Simulation summary

According to r2SCAN+rVV10, a Sc2Te3 (001)/trigonal SiO2 (10-11) stack, fit 2 has a minimum interfacial distance of 1.92 Å.

According to r2SCAN+rVV10, a HfH2 (101)/TiC (100) stack, fit 2 has an ideal work of separation of 2.51 J/m2, a minimum interfacial distance of 1.91 Å and a ΔΦ (HfH2 relative to TiC) of -0.794 eV.

At the HSE06 with r2SCAN's spin-orbit shift level, WSSe on WSi2N4 shows a calculated bandgap of WSi2N4 of 2.73 eV and a calculated bandgap of WSSe of 1.90 eV.

At the DFT (r2SCAN) level, monoclinic Ca2CdAs2 (space group Cm) shows a crystallographic density D_x of 4.54 g/cm3, a decomposition energy (negative if stable) of 5 meV atom⁻¹ and a cohesive energy (E_coh) of 3.31 eV atom⁻¹.

According to r2SCAN+rVV10, a K (100)/Rh2O3 (100) stack has a minimum interfacial distance of 2.42 Å and an interface dipole Δ of -2.42 eV.

According to r2SCAN+rVV10, a Na (100)/Na3P (0001) stack has a minimum interfacial distance of 2.93 Å and an interface dipole Δ of 1.00 eV.

At the r2SCAN+rVV10 level, a Rh (110)/TiTc (110) stack shows an ideal work of separation of 5.08 J/m2, a minimum interfacial distance of 2.41 Å and a ΔΦ (Rh relative to TiTc) of -0.0719 eV.

At the r2SCAN+rVV10 level, a VN (100)/HoRh (110) stack shows an ideal work of separation of 2.33 J/m2, a minimum interfacial distance of 2.14 Å and a ΔΦ (VN relative to HoRh) of 0.0308 eV.

According to HSE06 + spin-orbit coupling, the Al0.6875Ga0.3125N/Al0.3125Ga0.6875N heterojunction, strained to GaN (0001) (remark: this method failed a lab check: barrier for holes) has a valence band offset E_v(Al0.6875Ga0.3125N) − E_v(Al0.3125Ga0.6875N) of -0.176 eV.

According to a dielectric-dependent hybrid + spin-orbit coupling, the PbZr0.25Ti0.75O3/SrZr0.25Ti0.75O3 heterojunction, strained to PbZr0.25Ti0.75O3 (001) (remark: this method failed a lab check: barrier for electrons) has a conduction band offset E_c(SrZr0.25Ti0.75O3) − E_c(PbZr0.25Ti0.75O3) of 0.172 eV.

At the r2SCAN+rVV10 level, a hexagonal C (0001)/AcH2 (111) stack shows an ideal work of separation of 0.802 J/m2, a minimum interfacial distance of 2.94 Å and a ΔΦ (C relative to AcH2) of 1.78 eV.

At the r2SCAN+rVV10 level, a Tb (10-11)/Nb (110) stack shows an ideal work of separation of 2.88 J/m2, a minimum interfacial distance of 2.93 Å and a ΔΦ (Tb relative to Nb) of -1.43 eV.

At the a dielectric-dependent hybrid + spin-orbit coupling level, the LaGaO3/SrSnO3 heterojunction, strained to KTaO3 (001) (remark: this method failed a lab check: barrier for electrons) shows a conduction band offset E_c(SrSnO3) − E_c(LaGaO3) of -1.63 eV.

At the HSE06 + spin-orbit coupling level, AlN/Al0.25Ga0.75N on AlN(0001) shows a conduction band offset E_c(Al0.25Ga0.75N) − E_c(AlN) of -1.14 eV, a calculated bandgap of AlN of 5.64 eV and a calculated bandgap of Al0.25Ga0.75N of 3.86 eV.

At the r2SCAN+rVV10 with HSE06 band edges level, TiN (100)/NaScO2 (10-14) (remark: this method failed a lab check: a barrier's change between two metals on one substrate) shows an E_c − E_F at the interface of 1.77 eV and an E_F − E_v at the interface of 4.01 eV.

At the r2SCAN with hybrid band edges level, the 4H-SiC/amorphous Y0.9Mg0.1O1.45 interface (remark: a learned potential made the glass; this method failed a lab check: barrier for electrons) shows a conduction band offset (Y0.9Mg0.1O1.45 relative to 4H-SiC) of -0.118 eV.